compound; symmetry; case; theory; remark; result
Ba5RhAu2(100) slab; Pbam, No. 55; 9.0 Å film; MS0; -; N(E) within ~0.2 eV of EF 0.812 states/eV per atom
CaPdPtGe2; I-4m2; (100) surface, 8.6 Å film; DFT-PBEsol; -; N(E) within ~0.2 eV of EF 0.508 states/eV per atom
TaCu2Al(110) slab; P4mm, No. 99; 9.9 Å film; DFT-r2SCAN; -; N(E) within ~0.2 eV of EF 0.511 states/eV per atom
SrAl; -; thin (11-20)-oriented layer, about 9 Å thick, with Ga for the outermost Al; DFT-PBEsol; -; N(E) within ~0.2 eV of EF 1.010 states/eV per atom
Sc3SiSe; -; thin (100)-oriented layer, about 15 Å thick (on the ordered crystal's own axes); DFT-r2SCAN; -; N(E) within ~0.2 eV of EF 0.897 states/eV per atom
Fe4Co3PtNi2(110) slab; P4mm, No. 99; 8.0 Å film; DFT-HSE06; -; "N(E) within ~0.2 eV of EF 0.285 states/eV per atom; spin polarisation in the vicinity of the Fermi level 9.70 %; maximum local spin moment 3.401 Bohr magnetons"
Nb4VSn2(10-11) slab; R-3m, No. 166; 8.0 Å film; DFT (LDA); -; "N(E) within ~0.2 eV of EF 1.055 states/eV per atom; spin polarisation in the vicinity of the Fermi level -0.32 %; maximum local spin moment 0.531 Bohr magnetons"
V2Ru; -; thin (0001)-oriented layer, about 13 Å thick ({111} on the underlying cubic axes), with Ta for the outermost V; HISS; -; N(E) within ~0.2 eV of EF 0.548 states/eV per atom
CaV2Ga4; I4/mmm; (101) surface, 4.0 Å film; rMS-RPBEl; -; N(E) within ~0.2 eV of EF 0.928 states/eV per atom
CrAl8(001) slab; I4/mmm, No. 139; 7.8 Å film; DFT-r2SCAN; -; "N(E) within ~0.2 eV of EF 0.438 states/eV per atom; maximum local spin moment 3.783 Bohr magnetons"
TaRu3Al2(110) slab; P4/mmm, No. 123; 6.5 Å film; r2SCAN+SOC; doubtful; N(E) within ~0.2 eV of EF 0.866 states/eV per atom
V2W(10-10) slab; P-3m1, No. 164; 11.0 Å film; DFT-PBEsol; -; N(E) within ~0.2 eV of EF 1.312 states/eV per atom
Zr2Ag4Zn3; Fmmm; (001) surface, 20.1 Å film; DFT-PBEsol; -; N(E) within ~0.2 eV of EF 0.542 states/eV per atom
MoFePtNi; -; thin (100)-oriented layer, about 7 Å thick, with Mn for the outermost Fe; DFT-r2SCAN; doubtful; "N(E) within ~0.2 eV of EF 0.811 states/eV per atom; spin polarisation in the vicinity of the Fermi level -4.73 %; maximum local spin moment 4.056 Bohr magnetons"
Mg5HfAu6(100) slab; C2/m, No. 12; 13.9 Å film; DFT-PBEsol; -; N(E) within ~0.2 eV of EF 0.384 states/eV per atom
Au2Ag3Zn6(100) slab; C2/m, No. 12; 18.7 Å film; DFT-r2SCAN; -; N(E) within ~0.2 eV of EF 0.275 states/eV per atom
ScAu2Zn2Ga(10-10) slab; P-3m1, No. 164; 11.6 Å film; DFT-r2SCAN; -; N(E) within ~0.2 eV of EF 0.374 states/eV per atom
Zr2Co2Sn; -; (100) film, about 11 Å thick (on the ordered crystal's own axes), with Ir for the outermost Co; DFT-r2SCAN; -; N(E) within ~0.2 eV of EF 0.628 states/eV per atom
La4Sc; -; thin (110)-oriented layer, about 8 Å thick ({100} on the underlying cubic axes), with Lu for the outermost La; vdW-DF-cx; -; N(E) within ~0.2 eV of EF 2.210 states/eV per atom
Sr2GeAsSb; P-1, No. 2; -; rVV10; -; N(E) within ~0.2 eV of EF 0.144 states/eV per atom
PdNiF2(11-20) slab; R-3m, No. 166; 5.7 Å film; DFT-PBEsol; -; "N(E) within ~0.2 eV of EF 1.011 states/eV per atom; spin polarisation in the vicinity of the Fermi level -35.04 %; maximum local spin moment 1.528 Bohr magnetons"
Ta2Mo(110) slab; I4/mmm, No. 139; 11.3 Å film; DFT-HSE06; -; N(E) within ~0.2 eV of EF 0.625 states/eV per atom
Hf3ZrN3; R3m; (11-20) surface, 8.0 Å film; HSE12s; -; N(E) within ~0.2 eV of EF 0.357 states/eV per atom
Zr2CoSi; Pmc21; (010) surface, 10.6 Å film; DFT-PBEsol; -; N(E) within ~0.2 eV of EF 1.086 states/eV per atom
Rh5Zn4Si(101) slab; P4/mmm, No. 123; 5.8 Å film; HISS; -; N(E) within ~0.2 eV of EF 0.370 states/eV per atom
Ti3FeRh2; P4/mmm; (101) surface, 8.4 Å film; HISS; -; N(E) within ~0.2 eV of EF 0.378 states/eV per atom
Sr8MgIn2; Immm; (001) surface, 16.1 Å film; optB88-vdW; -; N(E) within ~0.2 eV of EF 0.756 states/eV per atom
Ag5Cu4; I4/mmm, No. 139; -; BEEF-vdW; -; N(E) within ~0.2 eV of EF 0.303 states/eV per atom
TiMoAl2(010) slab; Imm2, No. 44; 12.6 Å film; r2SCAN+D3(BJ)-ATM; -; N(E) within ~0.2 eV of EF 0.644 states/eV per atom
beta-ZrSi; Cmcm; (100) surface, 9.3 Å film; DFT-HSE06; -; N(E) within ~0.2 eV of EF 0.564 states/eV per atom
Rh4Ni5; -; thin (100)-oriented layer, about 8 Å thick ({110} on the underlying cubic axes), with Fe for the outermost Ni; DFT-r2SCAN; -; "N(E) within ~0.2 eV of EF 0.942 states/eV per atom; spin polarisation in the vicinity of the Fermi level -54.17 %; maximum local spin moment 3.374 Bohr magnetons"
Zr6NbRh5(001) slab; Immm, No. 71; 13.7 Å film; DFT-PBEsol; -; N(E) within ~0.2 eV of EF 0.804 states/eV per atom